Relaxed structures from a DFT study of these cases:
- a Ga vacancy with added H near the interface of Al2O3 on GaN(0001)
- a Ga vacancy near the interface of Al2O3 on GaN(0001)

They can include metastable forms and reference structures, such as a clean host or a free molecule. Learned potentials proposed many of the starting structures, and made any amorphous part.

A periodic cell (Al52Ga74H5N75O79, charge +1, net moment 1 μB), relaxed in r2SCAN:
285
Lattice="11.4785 0 0 -0.4415 11.47 0 -0.3313 -0.3754 23.6772" pbc="T T T"
N 7.853 5.496 0.035
N 0.787 10.085 0.029
N 8.735 2.456 0.105
N 2.52 4.01 0.07
N 10.945 4.785 0.124
N 6.955 8.553 0.146
N 6.532 0.174 0.221
N 0.33 1.688 0.181
N 4.738 6.265 0.16
N 1.676 7.064 0.249
N 3.895 9.364 0.184
N 10.036 7.832 0.298
N 9.147 10.887 0.285
Ga 5.154 1.484 0.665
Ga 2.151 2.199 0.69
Ga 7.35 3.737 0.67
Ga 4.305 4.47 0.745
Ga 2.537 10.629 0.736
Ga 8.292 0.734 0.844
Ga 10.469 3.007 0.763
Ga 1.217 5.245 0.795
Ga 9.567 6.003 0.802
Ga 6.546 6.75 0.765
Ga 3.473 7.572 0.814
Ga 0.335 8.358 0.83
Ga 5.662 9.831 0.815
Ga 10.961 11.339 0.788
Ga 8.674 9.083 0.885
N 5.182 1.45 2.654
N 2.108 2.211 2.66
N 10.498 2.977 2.713
N 7.392 3.734 2.669
N 4.303 4.496 2.707
N 1.224 5.27 2.737
N 6.525 6.792 2.724
N 2.537 10.63 2.701
N 10.951 11.382 2.732
N 8.282 0.7 2.769
N 9.607 6.019 2.751
N 3.434 7.567 2.751
N 0.351 8.336 2.766
N 8.718 9.095 2.806
N 5.646 9.862 2.751
Ga 3.428 0.948 3.327
Ga 0.351 1.707 3.345
Ga 5.636 3.222 3.325
Ga 6.504 0.192 3.356
Ga 8.724 2.491 3.362
Ga 2.546 3.983 3.35
Ga 10.939 4.753 3.375
Ga 7.834 5.504 3.351
Ga 4.76 6.277 3.35
Ga 1.67 7.049 3.384
Ga 10.054 7.807 3.381
Ga 6.949 8.573 3.394
Ga 3.868 9.364 3.354
Ga 0.792 10.119 3.389
Ga 9.174 10.892 3.38
N 6.516 0.191 5.308
N 3.422 0.954 5.288
N 0.348 1.709 5.306
N 8.74 2.479 5.321
N 5.64 3.236 5.288
N 2.539 3.993 5.311
N 10.943 4.754 5.329
N 7.846 5.524 5.304
N 4.76 6.297 5.307
N 1.665 7.05 5.339
N 10.062 7.813 5.337
N 6.963 8.594 5.338
N 3.87 9.365 5.306
N 0.784 10.116 5.339
N 9.18 10.892 5.327
Ga 8.287 0.691 5.947
Ga 5.186 1.458 5.933
Ga 7.404 3.746 5.939
Ga 4.31 4.508 5.922
Ga 9.61 6.022 5.946
Ga 6.531 6.802 5.941
Ga 3.438 7.578 5.933
Ga 8.741 9.105 5.948
Ga 5.636 9.879 5.944
Ga 2.555 10.644 5.939
Ga 11.383 -0.066 5.959
Ga 2.103 2.214 5.965
Ga 10.508 2.974 5.972
Ga 1.222 5.263 5.972
Ga 0.345 8.329 5.962
N -0.084 -0.07 7.913
N 8.298 0.678 7.904
N 5.178 1.464 7.882
N 2.095 2.221 7.935
N 10.52 2.969 7.94
N 7.413 3.75 7.891
N 4.304 4.527 7.873
N 1.212 5.27 7.946
N 9.612 6.018 7.899
N 6.549 6.825 7.892
N 3.436 7.592 7.887
N 0.352 8.326 7.945
N 8.765 9.109 7.9
N 5.638 9.893 7.896
N 2.554 10.651 7.886
Ga 6.515 0.216 8.534
Ga 8.735 2.463 8.523
Ga 5.633 3.247 8.486
Ga 7.847 5.533 8.546
Ga 4.774 6.315 8.476
Ga 1.685 7.061 8.534
Ga 10.06 7.796 8.52
Ga 6.984 8.63 8.502
Ga 3.87 9.383 8.518
Ga 0.8 10.12 8.516
Ga 3.427 0.953 8.562
Ga 0.348 1.683 8.617
Ga 2.56 4.001 8.554
Ga 10.913 4.761 8.585
Ga 9.198 10.891 8.56
N 5.628 3.269 10.412
N 4.8 6.335 10.407
N 9.818 7.676 10.439
N 6.992 8.686 10.442
N 0.886 10.332 10.433
N 6.496 0.267 10.485
N 3.411 0.97 10.523
N 8.733 2.462 10.462
N 2.585 4.011 10.533
N 7.812 5.529 10.517
N 1.863 6.915 10.485
N 3.871 9.409 10.47
N 9.227 10.896 10.52
N 0.343 1.654 10.621
N 10.884 4.75 10.578
Ga 7.382 3.716 11.046
Ga 10.46 2.925 11.134
Ga 4.382 4.568 11.057
Ga 1.195 5.23 11.124
Ga 6.537 6.886 11.069
Ga 3.548 7.636 11.095
Ga 8.766 9.148 11.116
Ga 5.652 9.95 11.053
Ga 8.281 0.687 11.163
Ga 5.165 1.539 11.152
Ga 2.117 2.232 11.208
Ga 2.603 10.663 11.215
Ga -0.088 -0.176 11.319
Ga 9.532 5.966 11.315
H 8.333 0.606 12.695
O 6.641 7.411 12.83
O 4.809 1.898 12.929
O 7.299 3.338 12.864
O 4.825 4.761 12.896
O 1.07 5.047 12.944
O 3.941 7.54 12.884
O 9.16 8.945 12.925
O 5.376 10.016 12.875
O 1.808 2.437 13.052
O 10.349 2.95 13.063
O 9.036 6.108 13.146
O -0.194 10.679 13.08
O 2.577 10.832 13.096
H 1.161 8.294 13.331
O 0.363 7.809 13.586
Al 5.594 3.273 13.742
Al 8.197 7.68 13.681
Al 0.443 3.549 13.798
Al 5.356 8.406 13.814
Al 8.692 2.864 13.878
Al 4.141 6.074 13.875
Al 4.193 10.89 13.926
Al 10.582 9.253 14.118
Al 0.875 6.226 14.313
Al 1.141 11.232 14.315
Al 2.805 2.439 14.546
O 8.605 1.299 14.749
O 2.612 6.104 14.743
O 11.065 5.023 14.809
Al 9.292 5.674 14.926
O 7.003 8.638 14.857
O 5.488 0.47 15.036
O 4.119 3.572 14.993
O 5.158 6.876 15.04
O 4.27 9.416 14.968
O 0.354 0.859 15.114
O 9.612 7.584 15.108
O 2.983 0.785 15.231
O 6.605 2.953 15.238
O 8.889 3.969 15.191
O 9.453 10.254 15.249
O 0.739 9.762 15.282
Al 10.108 0.528 15.378
O 1.341 3.175 15.377
Al 6.984 1.165 15.61
O 7.543 5.927 15.729
Al 7.961 9.655 15.969
Al 6.529 7.33 16.143
Al 7.418 4.189 16.314
O 0.791 6.443 16.372
Al 4.454 0.846 16.515
Al 2.527 6.491 16.46
Al 0.608 1.975 16.642
Al -0.156 4.988 16.594
O 7.23 11.096 16.573
Al 4.326 3.943 16.727
Al 4.074 9.163 16.66
O 10.298 1.463 16.847
O 2.578 8.212 16.842
Al 1.006 9.17 16.897
O 9.795 5.809 16.993
Al 9.614 7.586 17.009
O 7.979 8.281 17.099
O 6.114 1.436 17.227
O 3.781 2.367 17.306
O 5.322 8.047 17.347
O 5.894 4.505 17.382
O 3.207 5.199 17.425
O 10.819 8.823 17.435
O 0.02 3.552 17.545
O 3.946 10.75 17.458
O 8.494 3.817 17.785
Al 7.113 0.364 18.097
O 1.471 1.352 18.093
Al 9.521 2.441 18.058
O 1.56 9.861 18.491
Al 9.052 5.349 18.711
O 8.467 1.171 18.778
Al 3.33 2.331 19.018
O 9.677 7.222 19.015
Al 5.06 7.671 19.068
Al 10.253 9.272 19.111
Al 1.51 -0.02 19.213
Al 5.878 4.64 19.213
O 1.61 6.633 19.34
O 8.664 10.104 19.333
O 5.878 10.774 19.253
O -0.648 10.992 19.296
Al 0.296 3.454 19.41
O 2.127 3.661 19.369
Al 2.9 5.318 19.364
O 4.623 6.007 19.416
O 3.726 8.795 19.412
Al 4.061 10.641 19.364
O 10.547 2.178 19.512
O 10.689 4.951 19.477
O 3.379 0.605 19.603
Al 1.922 8.435 19.642
Al 9.847 0.474 19.682
O 4.814 3.264 19.685
O 7.521 5.208 19.708
Al -0.233 6.663 19.844
O 6.491 8.08 19.933
Al 7.099 9.675 19.863
O 0.101 8.493 20.086
O 1.563 -0.288 21.135
O 6.724 2.076 21.344
O 0.519 3.613 21.319
O 3.006 5.165 21.288
O 3.951 10.61 21.317
O 9.312 0.615 21.412
O 3.392 2.29 21.541
O 5.787 4.774 21.527
O 2.026 8.62 21.461
Al 5.239 2.934 21.572
O 8.948 3.852 21.579
O 10.775 6.318 21.576
O 7.229 9.752 21.63
Al 3.148 0.455 21.675
Al 7.589 5.128 21.656
O 8.011 6.916 21.727
O 4.818 7.641 21.735
O 10.01 9.256 21.738
Al 0.462 9.581 21.762
Al 8.34 2.125 21.895
Al 2.222 3.65 21.859
Al 10.591 4.513 21.922
Al 6.62 8.064 21.888
Al 4.457 5.898 21.976
Al 3.647 8.994 22.009
Al 8.75 10.469 22.148
Al 9.613 7.525 22.154
H -0.024 1.293 22.837
H 6.239 -0.228 22.877
H 1.342 6.717 22.906
N 3.085 0.513 23.644
N 5.253 2.866 23.644

A periodic cell (Al52Ga74H5N75O79, charge +1, net moment 1 μB), relaxed in r2SCAN:
285
Lattice="11.4785 0 0 -0.4415 11.47 0 -0.3313 -0.3754 23.6772" pbc="T T T"
N 7.864 5.503 0.04
N 0.794 10.097 0.038
N 8.743 2.463 0.107
N 2.528 4.012 0.087
N 10.956 4.794 0.125
N 6.965 8.56 0.149
N 6.541 0.181 0.226
N 0.338 1.695 0.186
N 4.751 6.271 0.163
N 1.686 7.07 0.249
N 3.908 9.374 0.191
N 10.048 7.839 0.294
N 9.154 10.893 0.287
Ga 5.162 1.491 0.669
Ga 2.159 2.2 0.698
Ga 7.358 3.743 0.669
Ga 4.315 4.476 0.748
Ga 2.546 10.636 0.74
Ga 8.3 0.74 0.844
Ga 10.476 3.015 0.761
Ga 1.226 5.252 0.798
Ga 9.578 6.011 0.8
Ga 6.556 6.757 0.766
Ga 3.485 7.579 0.81
Ga 0.345 8.366 0.829
Ga 5.674 9.837 0.819
Ga 10.966 11.346 0.792
Ga 8.685 9.088 0.883
N 5.187 1.454 2.66
N 2.113 2.213 2.668
N 10.502 2.982 2.714
N 7.397 3.738 2.671
N 4.309 4.5 2.71
N 1.23 5.275 2.741
N 6.531 6.798 2.727
N 3.439 7.572 2.749
N 2.541 10.635 2.705
N 10.954 11.387 2.736
N 8.287 0.704 2.772
N 9.613 6.025 2.752
N 0.356 8.342 2.767
N 8.723 9.1 2.807
N 5.652 9.868 2.757
Ga 3.434 0.951 3.331
Ga 0.355 1.712 3.347
Ga 5.641 3.227 3.326
Ga 2.551 3.986 3.35
Ga 7.839 5.507 3.347
Ga 4.764 6.282 3.347
Ga 6.508 0.198 3.358
Ga 8.728 2.496 3.361
Ga 10.943 4.757 3.372
Ga 1.676 7.054 3.382
Ga 10.06 7.813 3.378
Ga 6.955 8.578 3.395
Ga 3.872 9.369 3.353
Ga 0.797 10.126 3.389
Ga 9.178 10.897 3.382
N 6.516 0.196 5.313
N 3.425 0.956 5.293
N 0.349 1.711 5.308
N 8.74 2.481 5.322
N 5.642 3.238 5.291
N 2.541 3.994 5.312
N 10.943 4.755 5.328
N 7.845 5.525 5.302
N 4.759 6.3 5.304
N 1.666 7.053 5.338
N 10.062 7.818 5.338
N 6.962 8.598 5.343
N 3.869 9.37 5.306
N 0.785 10.121 5.341
N 9.18 10.896 5.333
Ga 8.286 0.695 5.95
Ga 5.185 1.463 5.938
Ga 7.405 3.747 5.941
Ga 4.312 4.512 5.919
Ga 9.608 6.023 5.935
Ga 6.529 6.802 5.934
Ga 3.439 7.582 5.929
Ga 8.74 9.108 5.947
Ga 5.631 9.885 5.943
Ga 2.556 10.648 5.944
Ga 11.385 -0.062 5.961
Ga 2.104 2.215 5.966
Ga 10.508 2.973 5.969
Ga 1.224 5.265 5.966
Ga 0.347 8.334 5.955
N -0.085 -0.066 7.918
N 8.291 0.682 7.911
N 5.173 1.469 7.889
N 2.094 2.218 7.935
N 10.516 2.962 7.939
N 7.413 3.749 7.896
N 4.305 4.53 7.87
N 1.21 5.268 7.94
N 9.605 6.015 7.887
N 6.541 6.821 7.886
N 3.434 7.596 7.881
N 0.348 8.331 7.94
N 8.757 9.11 7.909
N 5.625 9.899 7.898
N 2.549 10.654 7.894
Ga 6.506 0.221 8.541
Ga 8.735 2.464 8.533
Ga 5.63 3.253 8.492
Ga 2.564 3.997 8.544
Ga 7.842 5.534 8.539
Ga 4.765 6.317 8.479
Ga 1.684 7.064 8.518
Ga 10.061 7.788 8.498
Ga 6.962 8.625 8.478
Ga 3.858 9.382 8.527
Ga 0.796 10.122 8.523
Ga 3.424 0.955 8.576
Ga 0.349 1.688 8.625
Ga 10.906 4.756 8.564
Ga 9.197 10.901 8.55
N 5.626 3.282 10.419
N 4.785 6.344 10.408
N 9.813 7.656 10.421
N 6.953 8.676 10.423
N 0.879 10.339 10.441
N 6.482 0.271 10.496
N 3.408 0.972 10.539
N 8.736 2.457 10.479
N 2.59 4.002 10.516
N 7.806 5.533 10.51
N 1.861 6.909 10.46
N 3.851 9.404 10.482
N 9.225 10.894 10.526
N 0.344 1.66 10.635
N 10.872 4.742 10.551
Ga 7.382 3.717 11.048
Ga 8.72 9.135 10.982
Ga 5.627 9.95 11.048
Ga 4.373 4.58 11.072
Ga 1.192 5.218 11.051
Ga 6.518 6.873 11.076
Ga 3.522 7.632 11.122
Ga 8.267 0.686 11.172
Ga 5.154 1.559 11.173
Ga 2.121 2.241 11.23
Ga 10.466 2.93 11.152
Ga 2.593 10.663 11.239
Ga -0.082 -0.163 11.331
Ga 9.525 5.933 11.312
H 8.32 0.567 12.703
H 10.039 8.169 12.671
O 6.657 7.399 12.832
O 9.265 8.781 12.838
O 4.812 1.984 12.937
O 7.323 3.392 12.875
O 4.785 4.805 12.905
O 1.062 5.073 12.87
O 3.919 7.508 12.904
O 5.392 9.974 12.871
O 1.832 2.497 13.074
O 10.378 3.021 13.081
O -0.158 10.76 13.099
O 2.623 10.896 13.111
O 9.063 6.082 13.157
O 0.134 7.873 13.521
Al 5.614 3.344 13.747
Al 0.474 3.624 13.831
Al 8.171 7.595 13.765
Al 5.341 8.358 13.818
Al 8.718 2.909 13.892
Al 4.029 6.06 13.947
Al 4.235 10.852 13.928
Al 0.814 6.389 14.035
Al 10.846 9.337 14.218
Al 1.653 -0.154 14.325
Al 2.832 2.508 14.57
O 8.637 1.321 14.725
O 2.441 6.19 14.793
O -0.311 5.181 14.867
O 7.005 8.624 14.853
O 5.51 0.474 15.007
O 4.125 3.687 15.006
Al 9.335 5.691 14.984
O 4.29 9.403 14.973
O 0.373 0.893 15.111
O 5.12 6.863 15.05
O 6.632 2.97 15.232
O 8.961 3.977 15.224
O 9.5 7.557 15.167
O 9.485 10.237 15.17
O 3.003 0.855 15.251
O 0.802 9.843 15.329
Al 10.126 0.521 15.361
O 1.353 3.211 15.404
Al 7.013 1.165 15.583
O 7.503 5.908 15.676
Al 8.009 9.621 15.955
Al 6.509 7.314 16.158
Al 7.443 4.192 16.328
Al 4.486 0.858 16.505
Al 2.409 6.494 16.54
O 7.291 11.09 16.534
Al 0.611 1.976 16.643
Al -0.158 5.021 16.664
Al 4.066 9.155 16.663
Al 4.351 3.994 16.752
O 2.564 8.23 16.843
O 10.316 1.391 16.865
O 0.741 6.448 16.925
Al 1.007 9.181 16.94
O 9.725 5.786 16.99
Al 9.601 7.577 17.063
O 7.953 8.28 17.127
O 6.152 1.416 17.2
O 3.828 2.393 17.288
O 5.926 4.524 17.404
O 3.241 5.235 17.444
O 5.311 8.042 17.355
O 10.78 8.889 17.41
O 3.954 10.758 17.445
O -0.06 3.51 17.538
O 8.493 3.79 17.804
Al 9.573 2.443 18.044
Al 7.163 0.35 18.068
O 1.506 1.378 18.099
O 1.571 9.875 18.516
Al 9.059 5.327 18.718
O 8.492 1.176 18.771
Al 3.319 2.336 18.983
O 9.704 7.224 18.998
Al 5.067 7.677 19.078
Al 10.274 9.298 19.11
Al 1.528 -0.001 19.226
Al 5.894 4.644 19.236
O 5.903 10.775 19.227
O 2.127 3.674 19.346
O 8.682 10.112 19.345
O -0.629 11.012 19.309
Al 0.305 3.455 19.416
Al 2.925 5.321 19.391
O 3.743 8.814 19.426
Al 4.084 10.657 19.356
O 10.565 2.178 19.531
O 10.71 4.953 19.466
O 4.646 6.014 19.451
O 1.677 6.646 19.472
O 3.396 0.618 19.6
Al 9.858 0.485 19.689
O 4.807 3.275 19.685
O 7.54 5.212 19.721
Al 1.944 8.447 19.673
Al -0.19 6.665 19.82
O 6.501 8.085 19.939
Al 7.113 9.678 19.858
O 0.114 8.502 20.077
O 1.575 -0.262 21.146
O 6.731 2.086 21.346
O 0.537 3.62 21.325
O 3.04 5.135 21.31
O 3.976 10.629 21.321
O 9.319 0.623 21.419
O 5.809 4.774 21.53
O 2.035 8.663 21.484
O 3.403 2.291 21.558
Al 5.241 2.94 21.567
O 8.965 3.859 21.584
O 10.786 6.323 21.561
O 7.238 9.76 21.629
Al 3.166 0.466 21.682
Al 7.607 5.136 21.661
O 8.025 6.926 21.731
O 4.827 7.651 21.745
O 10.027 9.268 21.742
Al 0.47 9.606 21.77
Al 8.349 2.132 21.894
Al 2.235 3.644 21.88
Al 10.608 4.524 21.921
Al 6.632 8.071 21.888
Al 4.478 5.902 21.975
Al 3.666 9.014 22.015
Al 9.632 7.531 22.145
Al 8.758 10.476 22.147
H -0.013 1.298 22.841
H 6.245 -0.221 22.881
H 1.349 6.722 22.906
N 5.262 2.872 23.649
N 3.095 0.518 23.653

A periodic cell (Al52Ga74H5N75O79, charge +2), relaxed in r2SCAN:
285
Lattice="11.4785 0 0 -0.4415 11.47 0 -0.3313 -0.3754 23.6772" pbc="T T T"
N 7.858 5.504 0.044
N 0.79 10.098 0.036
N 8.736 2.466 0.108
N 2.524 4.012 0.084
N 10.949 4.796 0.114
N 6.536 0.183 0.227
N 0.333 1.697 0.182
N 4.749 6.27 0.159
N 1.683 7.071 0.243
N 6.962 8.561 0.15
N 3.905 9.375 0.187
N 10.042 7.84 0.293
N 9.148 10.895 0.285
Ga 5.154 1.492 0.666
Ga 2.154 2.201 0.69
Ga 7.35 3.745 0.665
Ga 4.306 4.481 0.741
Ga 2.54 10.636 0.731
Ga 8.296 0.743 0.839
Ga 10.472 3.02 0.751
Ga 1.218 5.254 0.785
Ga 9.574 6.013 0.791
Ga 6.549 6.76 0.761
Ga 3.48 7.582 0.799
Ga 0.34 8.367 0.819
Ga 5.668 9.839 0.812
Ga 10.961 11.347 0.783
Ga 8.681 9.091 0.877
N 5.186 1.452 2.663
N 2.113 2.21 2.665
N 10.503 2.981 2.71
N 7.397 3.737 2.673
N 4.309 4.498 2.708
N 1.23 5.272 2.733
N 9.615 6.023 2.747
N 6.532 6.796 2.726
N 3.44 7.57 2.743
N 2.542 10.632 2.701
N 10.955 11.386 2.731
N 8.287 0.704 2.771
N 0.358 8.339 2.759
N 8.725 9.1 2.804
N 5.653 9.866 2.755
Ga 3.432 0.946 3.33
Ga 0.356 1.708 3.344
Ga 5.643 3.224 3.326
Ga 2.55 3.983 3.347
Ga 7.844 5.507 3.346
Ga 4.765 6.281 3.344
Ga 3.873 9.366 3.35
Ga 6.51 0.196 3.359
Ga 8.732 2.494 3.36
Ga 10.946 4.755 3.369
Ga 1.677 7.051 3.375
Ga 10.064 7.811 3.372
Ga 6.959 8.577 3.392
Ga 0.798 10.121 3.384
Ga 9.181 10.895 3.38
N 6.52 0.193 5.311
N 3.427 0.95 5.292
N 0.353 1.706 5.305
N 8.745 2.479 5.319
N 5.645 3.235 5.291
N 2.544 3.992 5.309
N 10.948 4.751 5.323
N 7.851 5.522 5.301
N 4.762 6.297 5.301
N 1.669 7.05 5.327
N 10.067 7.814 5.328
N 6.969 8.595 5.339
N 3.873 9.366 5.302
N 0.789 10.116 5.333
N 9.185 10.893 5.33
Ga 5.185 1.46 5.941
Ga 7.409 3.746 5.944
Ga 4.312 4.511 5.922
Ga 9.615 6.025 5.939
Ga 6.53 6.802 5.935
Ga 3.436 7.582 5.931
Ga 5.634 9.882 5.944
Ga 2.554 10.643 5.948
Ga 11.391 -0.067 5.965
Ga 8.29 0.693 5.952
Ga 2.105 2.215 5.969
Ga 10.512 2.971 5.972
Ga 1.225 5.268 5.971
Ga 0.35 8.331 5.96
Ga 8.749 9.104 5.951
N -0.075 -0.075 7.917
N 8.299 0.677 7.907
N 5.179 1.464 7.889
N 2.101 2.215 7.934
N 10.525 2.954 7.935
N 7.421 3.745 7.893
N 4.311 4.525 7.869
N 1.217 5.265 7.936
N 9.616 6.01 7.884
N 6.548 6.818 7.881
N 3.441 7.592 7.875
N 0.359 8.324 7.924
N 8.772 9.104 7.904
N 5.636 9.894 7.893
N 2.557 10.647 7.892
Ga 6.516 0.215 8.545
Ga 8.745 2.459 8.539
Ga 5.639 3.249 8.496
Ga 7.853 5.533 8.545
Ga 4.77 6.314 8.484
Ga 10.076 7.778 8.549
Ga 6.979 8.621 8.483
Ga 3.869 9.375 8.533
Ga 3.427 0.947 8.584
Ga 0.359 1.677 8.634
Ga 2.568 3.996 8.554
Ga 10.915 4.748 8.572
Ga 1.693 7.062 8.565
Ga 0.805 10.109 8.565
Ga 9.207 10.895 8.556
N 5.633 3.28 10.416
N 4.796 6.342 10.405
N 9.87 7.672 10.434
N 6.968 8.68 10.418
N 0.879 10.279 10.45
N 6.491 0.269 10.491
N 3.408 0.971 10.539
N 8.741 2.454 10.477
N 2.591 4.003 10.519
N 10.877 4.737 10.546
N 7.803 5.531 10.505
N 1.834 6.947 10.468
N 3.864 9.4 10.479
N 9.229 10.893 10.521
N 0.35 1.652 10.631
Ga 8.765 9.113 10.972
Ga 7.391 3.718 11.056
Ga 4.375 4.58 11.078
Ga 1.193 5.271 11.051
Ga 6.527 6.884 11.081
Ga 3.481 7.626 11.121
Ga 5.635 9.949 11.054
Ga 8.28 0.68 11.178
Ga 5.163 1.551 11.176
Ga 2.116 2.24 11.245
Ga 10.469 2.932 11.161
Ga 2.562 10.638 11.24
Ga 9.543 5.981 11.297
Ga -0.5 11.262 11.323
H 8.318 0.571 12.707
H 10.055 8.194 12.662
O 6.666 7.409 12.829
O 9.276 8.795 12.841
O 4.826 1.983 12.928
O 7.328 3.391 12.875
O 4.792 4.805 12.901
O 1.061 5.083 12.867
O 3.927 7.5 12.892
O 5.396 9.975 12.87
O 1.832 2.507 13.083
O 10.379 3.023 13.079
O 9.063 6.088 13.144
O -0.153 10.779 13.109
O 2.624 10.907 13.105
O 0.142 7.888 13.569
Al 5.616 3.345 13.749
Al 0.467 3.64 13.833
Al 8.183 7.609 13.761
Al 5.345 8.356 13.816
Al 8.721 2.907 13.895
Al 4.03 6.058 13.947
Al 4.234 10.849 13.923
Al 0.817 6.397 14.041
Al 10.861 9.358 14.226
Al 1.656 -0.135 14.33
Al 2.819 2.525 14.589
O 8.639 1.32 14.727
O 2.445 6.188 14.796
O -0.316 5.184 14.861
O 7.006 8.627 14.853
O 5.508 0.474 15
O 4.123 3.698 15.001
Al 9.326 5.691 14.975
O 5.125 6.865 15.044
O 4.285 9.4 14.966
O 0.372 0.91 15.119
O 6.632 2.969 15.23
O 8.962 3.976 15.226
O 9.483 7.546 15.171
O 9.492 10.238 15.179
O 3.001 0.868 15.25
O 0.811 9.871 15.341
Al 10.127 0.523 15.369
O 1.343 3.229 15.414
Al 7.012 1.162 15.58
O 7.499 5.901 15.682
Al 8.01 9.622 15.956
Al 6.511 7.314 16.155
Al 7.442 4.19 16.329
Al 4.485 0.859 16.498
Al 2.406 6.493 16.542
O 7.29 11.092 16.534
Al 0.603 1.984 16.651
Al 4.35 4 16.748
Al -0.161 5.015 16.656
Al 4.062 9.154 16.656
O 2.56 8.23 16.847
O 10.314 1.387 16.879
O 0.742 6.435 16.93
Al 1.009 9.19 16.941
O 9.725 5.782 16.999
Al 9.598 7.572 17.058
O 7.952 8.283 17.132
O 6.145 1.416 17.196
O 3.823 2.398 17.275
O 5.922 4.525 17.402
O 5.306 8.041 17.352
O 10.784 8.881 17.407
O 3.947 10.758 17.44
O -0.07 3.514 17.549
O 3.241 5.236 17.451
O 8.484 3.788 17.808
Al 7.155 0.351 18.065
O 1.514 1.397 18.114
Al 9.563 2.441 18.05
O 1.571 9.88 18.521
Al 9.054 5.326 18.718
O 8.481 1.175 18.779
Al 3.287 2.329 18.957
O 9.703 7.224 19.004
Al 5.063 7.677 19.072
Al 10.271 9.297 19.102
Al 1.522 0.001 19.23
Al 5.885 4.642 19.225
O 5.897 10.774 19.224
Al 4.078 10.658 19.348
O -0.633 11.014 19.301
Al 0.296 3.451 19.42
O 2.118 3.678 19.357
Al 2.917 5.323 19.388
O 3.741 8.814 19.435
O 8.682 10.112 19.359
O 10.555 2.175 19.538
O 10.693 4.945 19.5
O 4.641 6.016 19.463
O 1.669 6.647 19.476
O 3.392 0.62 19.606
Al 9.852 0.482 19.688
O 4.793 3.274 19.679
O 7.53 5.212 19.721
Al 1.94 8.447 19.672
Al -0.195 6.667 19.822
O 6.495 8.083 19.94
Al 7.107 9.677 19.854
O 0.108 8.509 20.082
O 1.568 -0.259 21.149
O 0.53 3.608 21.332
O 3.03 5.138 21.313
O 3.975 10.634 21.324
O 9.312 0.626 21.422
O 6.714 2.076 21.361
Al 5.224 2.94 21.543
O 5.802 4.767 21.537
O 2.03 8.664 21.486
O 3.402 2.292 21.571
O 8.95 3.858 21.587
Al 7.597 5.136 21.646
O 10.788 6.332 21.569
O 7.228 9.761 21.63
Al 3.164 0.467 21.669
O 8.018 6.923 21.736
O 4.825 7.652 21.753
O 10.021 9.27 21.752
Al 0.463 9.604 21.758
Al 8.34 2.132 21.886
Al 2.229 3.643 21.868
Al 10.599 4.528 21.894
Al 6.626 8.072 21.878
Al 4.473 5.903 21.96
Al 3.663 9.016 22.002
Al 9.626 7.534 22.139
Al 8.75 10.476 22.139
H -0.018 1.302 22.837
H 6.235 -0.215 22.881
H 1.344 6.724 22.899
N 3.091 0.518 23.654
N 5.258 2.872 23.658
